DFT results

| compound | symmetry | system | functional | energy difference ΔE with respect to the unstrained lattice [meV/atom] | uniaxial stress σ (positive in tension) [GPa] |
|---|---|---|---|---|---|
| rhombohedral CaCN₂ | R3̄m, #166 | +2.4% axial strain in the [112̄0] direction | PET-OMat-S (machine-learned potential) | 2.009 | 1.803 |
| orthorhombic Zn₄SSe₂Te | Pmm2, #25 | -1% axial strain in the [100] direction | MACE-MPA-0 (machine-learned potential) | 0.486 | -0.654 |